Simulation summary

amorphous SiO<sub>2</sub> with 4.1 OH/nm², reaction [C4H10O3P]* + Ru(chd)(CO)3 → [C4H10O3P]Ru(chd)(CO)2* + CO (Ru(chd)(CO)3 = tricarbonyl(1,3-cyclohexadiene)ruthenium) at a full inhibitor layer of butylphosphonic acid (bound by BuPO3H2 + OH* → PC4H10O3* + H2O; 3.4 per nm²), less one molecule per cell,, lateral cell area 1.45 nm², under 10 Pa of gas by transition-state theory on optB88-vdW//r2SCAN+rVV10 (remark: not checked against measurements; one patch of a glass that a learned potential made; the slab has a lower form; with estimated vibrations) => Arrhenius activation energy for desorption of the gaseous product at 250 °C 0.25 eV, log10 of the first-order rate constant for desorption of the gaseous product in s⁻¹ at 250 °C 11.1
bare Mo(110) slab, reaction [C4H7O]* + Mo(PhEt)2 → [C4H7O]Mo(PhEt)* + PhEt (Mo(PhEt)2 = bis(ethylbenzene)molybdenum) at a full inhibitor layer of butanal (bound by butanal → C4H7O* + ½ H2; 5.9 per nm²), 1.54 nm² supercell by r2SCAN+rVV10 (remark: not checked against measurements; a higher saddle may lie on the way; from a constrained structure, not a true saddle; the true top may be higher) => transition-state energy relative to the separated reactants 2.89 eV, activation barrier from the adsorbed state 3.56 eV
Mo<sub>3</sub>B<sub>2</sub> (#127) by r²SCAN (remark: not checked against measurements) => area fraction of open FS sheets 82 %, relative Fermi surface area of closed electron-like pockets 14 %, closed hole pocket share of the Fermi surface area 4 %
InGaZnO<sub>4</sub> with an amorphous structure, Zn atom (bonded to 4 O; 3.83 Å from the defect) at an O vacancy (charge +2; the missing O was bonded to 1 In, 1 Ga and 2 Zn; nearest metals Zn at 1.9 Å, Ga at 2.1 Å, Zn at 2.5 Å, In at 3.0 Å and Ga at 3.1 Å) by r²SCAN (remark: such values missed their lab check; a learned potential made the glass) => zinc-67 quadrupolar coupling C_Q 21.1 MHz, quadrupolar asymmetry 0.17
gaseous CrI2, name: chromium diiodide by ωB97X-D3(BJ) => zero-point energy 0.035 eV
P42/nmc ZrO<sub>2</sub> containing 6.25 cation% Sn and non-compensating O vacancies on 3.12% of the O sublattice, no applied stress, one SQS realization with cell contents Zr<sub>30</sub>Sn<sub>2</sub>O<sub>62</sub> by HSE06 on r2SCAN+rVV10 geometries (remark: the same calculation in r2SCAN+rVV10 missed its lab check) => total energy relative to the ferroelectric orthorhombic phase (Pca21) 9.9 meV per formula unit
neutral hydrolysis of the Si–H bond of SiGe in aqueous media (cluster model: Si(GeH<sub>3</sub>)(OH)<sub>2</sub>–H), microsolvated by 3 additional waters, in pure water, associative channel, not the lowest located by PBE0-D3(BJ)/SMD//B3LYP-D4 (remark: this method missed its lab check) => ΔG‡(25 °C, largest rise from reactants or any earlier minimum) 90.9 kJ/mol
2H-tungsten(IV) sulfide (#194), Ti on the W site, 2H polytype, at the measured lattice, charge -2, atom: W with 6 S at 2.40 Å, 3.2 Å from the defect by r²SCAN => ground-state q<sub>Bader</sub>(W) 1.32 e, Δq<sub>Bader</sub>(W) relative to the pristine bulk -0.04 e
amorphous ternary oxide containing indium and zinc in a mole ratio of 2 to 1, O atom (bonded to 4 In; 3.49 Å from the defect) at an O vacancy holding two H (charge +2; as one H on metal and a hydroxyl; the missing O was bonded to 4 In; nearest metals In at 2.1 Å, In at 2.2 Å, In at 2.7 Å, In at 3.1 Å and In at 3.5 Å) by r²SCAN (remark: such values missed their lab check; a learned potential made the glass) => ¹⁷O NMR quadrupolar coupling parameter C_Q -2.20 MHz, quadrupolar asymmetry 0.67
O vacancy near the (11-20)-oriented 4H-SiC/SiO<sub>2</sub> interface, 2.0 Å deep in the a-SiO<sub>2</sub> layer measured from interface 1, bonded to 2 Si by HSE06 (remark: one site in one model; shallow levels aren't counted; the defect moves or rebonds away from this site; a nearby site is lower; a lower state of another sort isn't counted) => most stable defect charge state at the valence-band edge of 4H-SiC 2 e, q(E<sub>F</sub> = E<sub>C</sub>), 4H-SiC -2 e
α-AlF<sub>3</sub>(01-12) + 1 AlF<sub>3</sub>, ligand transfer F* + GaCl3 → Cl* + GaFCl2, which hands Cl to the added Al atom (originally bonded to 5 F), 1.92 nm² surface cell by r2SCAN+rVV10 => ΔE<sub>ZPE</sub> for the barrier measured from the adsorbed state -0.03 eV, ZPE(TS) − ZPE(separated reactants) 0.01 eV, zero-point energy correction to the pre-reaction adsorption energy 0.04 eV, difference in zero-point vibrational energy between the separated products and the separated reactants -0.01 eV
a-In–Ga–Zn–O with cation ratio In:Ga:Zn = 1:4:1, O atom (bonded to 2 Ga and 1 Zn; 3.46 Å from the defect) at an O vacancy holding two H (charge 0; as two H on metals; the missing O was bonded to 3 Ga; nearest metals Ga at 1.8 Å, Ga at 2.0 Å, Ga at 2.4 Å, Ga at 2.8 Å and Zn at 3.2 Å) by LAK on r2SCAN geometries (remark: such values missed their lab check; a learned potential made the glass) => ¹⁷O NMR quadrupolar coupling parameter C_Q 4.64 MHz
NiAl(110) with 4.3 F per square nanometre adsorbed on its terrace, etch step *NiF + *F → NiF2(g) (the Ni is an adatom, and takes F from the terrace), 0.92 nm² surface cell by r2SCAN+rVV10 => ΔE<sub>ZPE</sub> for the activation barrier -0.02 eV
gaseous ZnMe(SiMe3), name: methyl(trimethylsilyl)zinc by ωB97M-V//ωB97X-D3(BJ) (remark: not checked against measurements; the ion is at best metastable) => electron affinity E(optimized neutral) − E(optimized anion) -0.31 eV, VDE of the anion 0.21 eV
intermediate in the aqueous cleavage of the Si-H bond of SiH(SiH3)2-H (a cluster model of silicon) by water (helped by F⁻), 3 further explicit waters, etchant at 1 mol/L, associative path; at this point: adduct by ωB97M-V/SMD//B3LYP-D4 => Wiberg bond order (WBO) of the silicon–hydrogen bond to the leaving group 0.72, intrinsic atomic orbital partial charge on the central silicon atom 0.40 e, IAO partial charge of the leaving hydrogen atom -0.29 e, Wiberg index of the Si–O bond just formed 0.35
Pt(111) with a terrace Br density of 3.7 per nm², etch step *PtBr + *Br → PtBr2(g) (the Pt is an adatom, and takes Br from the terrace), 1.07 nm² surface cell by r2SCAN+rVV10 (remark: not checked against measurements; its electronic state is in doubt) => reaction energy to the adsorbed product in its lowest form found -0.55 eV